When an O atom (bonded to 2 In and 1 Ga at 1.86 to 2.10 Å) (the lower in coupling of 2 such) in amorphous InGaZnO4 of low density (5.53 g/cm³) (defect-free, quenched sample 7) is calculated with HSE06 on r2SCAN geometries (remark: such values missed their lab check; a learned potential made the glass), the ¹⁷O quadrupole coupling constant (C_Q) is 5.00 MHz.
When an O atom (bonded to 1 In and 2 Ga; 2.75 Å from the defect) at an O vacancy (charge +2; the missing O was bonded to 1 In and 2 Ga; nearest metals Ga at 2.1 Å, Ga at 2.3 Å, Ga at 2.5 Å, In at 2.9 Å and Ga at 2.9 Å) in amorphous InGaZnO_x (In/Ga/Zn molar ratio 1/4/1) is calculated with LAK on r2SCAN geometries (remark: such values missed their lab check; a learned potential made the glass), the ¹⁷O quadrupole coupling constant (C_Q) is 5.97 MHz.
We ran r2SCAN on an O atom (bonded to 1 In, 1 Ga and 2 Zn at 1.95 to 2.18 Å) in amorphous In-Ga-Zn oxide (In:Ga:Zn = 3:1:2) (defect-free, quenched sample 6) (remark: such values missed their lab check; a learned potential made the glass) and found that its ¹⁷O quadrupole coupling constant (C_Q) is 0.75 MHz and its η_Q is 0.72.
When an O atom (bonded to 2 In and 2 Ga; to 2 In and 1 Ga without the defect; 3.65 Å from the defect) at an O vacancy (charge +2; the missing O was bonded to 1 In and 2 Ga; nearest metals Ga at 2.3 Å, Ga at 2.4 Å, In at 2.4 Å, Ga at 3.1 Å and Ga at 3.1 Å) in amorphous In-Ga oxide (In:Ga = 2:1) is calculated with HSE06 on r2SCAN geometries (remark: such values missed their lab check; a learned potential made the glass; the structure isn't a minimum in HSE06; includes a lasting rearrangement of the glass), the ¹⁷O quadrupole coupling constant (C_Q) is 3.92 MHz.
We ran r2SCAN on an O atom (bonded to 2 In and 2 Zn; 2.78 Å from the defect) at an O vacancy holding one H (charge +1; as H on metal; the missing O was bonded to 1 In and 3 Zn; nearest metals Zn at 1.9 Å, Zn at 1.9 Å, Zn at 1.9 Å, In at 2.4 Å and Zn at 3.4 Å) in amorphous InGaZnO_x (In/Ga/Zn molar ratio 1/1/4) (remark: such values missed their lab check; a learned potential made the glass; the sign means little, as η is near 1) and found that its ¹⁷O quadrupole coupling constant (C_Q) is -2.14 MHz and its η_Q is 0.90.
When an O atom (bonded to 1 Ga and 2 Zn; to 1 Ga and 3 Zn without the defect; 3.32 Å from the defect) at an O vacancy (charge +2; the missing O was bonded to 1 In, 2 Ga and 1 Zn; nearest metals Ga at 2.1 Å, Ga at 2.2 Å, In at 2.7 Å, Ga at 3.0 Å and Zn at 3.1 Å) in amorphous InGaZnO_x (In/Ga/Zn molar ratio 2/1/1) is calculated with HSE06 on r2SCAN geometries (remark: such values missed their lab check; a learned potential made the glass; includes a lasting rearrangement of the glass), the ¹⁷O quadrupole coupling constant (C_Q) is 5.59 MHz.
We ran LAK on r2SCAN geometries on an O atom (neighbours Ga at 1.84 Å (which has 4 O), Zn at 1.88 Å (4 O), In at 2.13 Å (5 O); 3.94 Å from the defect) at interstitial H (charge -1; as H on metal; nearest metals Zn at 1.7 Å, Ga at 1.7 Å, Ga at 3.1 Å, Ga at 3.4 Å and Zn at 3.5 Å) in amorphous InGaZnO_x (In/Ga/Zn molar ratio 2/2/1) (remark: such values missed their lab check; a learned potential made the glass; usually not the lowest form at this charge) and found that its ¹⁷O quadrupole coupling constant (C_Q) is 3.53 MHz and its η_Q is 0.39.
When an O atom (bonded to 2 In and 2 Ga at 2.01 to 2.19 Å) in amorphous InGaZnO_x (In/Ga/Zn molar ratio 3/1/1) (defect-free, quenched sample 1) is calculated with HSE06 on r2SCAN geometries (remark: such values missed their lab check; a learned potential made the glass), the ¹⁷O quadrupole coupling constant (C_Q) is -0.83 MHz.
When an O atom (bonded to 1 Ga and 3 Zn; to 1 Ga and 2 Zn without the defect; 3.56 Å from the defect) at an O vacancy holding two H (charge 0; as two H on metals; the missing O was bonded to 1 Ga and 3 Zn; nearest metals Zn at 2.0 Å, Zn at 2.1 Å, Ga at 2.6 Å, Zn at 2.8 Å and Zn at 3.3 Å) in amorphous InGaZnO_x (In/Ga/Zn molar ratio 1/3/6) is calculated with r2SCAN (remark: such values missed their lab check; a learned potential made the glass), the ¹⁷O quadrupole coupling constant (C_Q) is 3.53 MHz and the η_Q is 0.72.
We ran LAK on r2SCAN geometries on an O atom (bonded to 1 In and 2 Ga; to 2 In and 2 Ga without the defect; 1.91 Å from the defect) at an O vacancy (charge +2; the missing O was bonded to 1 In and 2 Ga; nearest metals Ga at 2.3 Å, Ga at 2.3 Å, Ga at 2.6 Å, Ga at 2.8 Å and In at 3.1 Å) in amorphous In-Ga oxide (In:Ga = 1:1) (remark: such values missed their lab check; a learned potential made the glass) and found that its ¹⁷O quadrupole coupling constant (C_Q) is 4.56 MHz.
We ran LAK on r2SCAN geometries on an O atom (bonded to 4 Zn at 1.91 to 2.00 Å) in amorphous In-Zn-O with In:Zn = 1:3 (defect-free, quenched sample 1) (remark: such values missed their lab check; a learned potential made the glass) and found that its ¹⁷O quadrupole coupling constant (C_Q) is 1.88 MHz.
We ran HSE06 on r2SCAN geometries on an O atom (bonded to 2 In, 1 Ga and 1 Zn; 2.44 Å from the defect) at an O vacancy (charge 0; the missing O was bonded to 2 Ga and 1 Zn; nearest metals Ga at 1.4 Å, Ga at 1.7 Å, Zn at 2.0 Å, Zn at 3.0 Å and In at 3.2 Å) in amorphous InGaZnO_x (In/Ga/Zn molar ratio 2/1/2) (remark: such values missed their lab check; a learned potential made the glass) and found that its ¹⁷O quadrupole coupling constant (C_Q) is -3.99 MHz.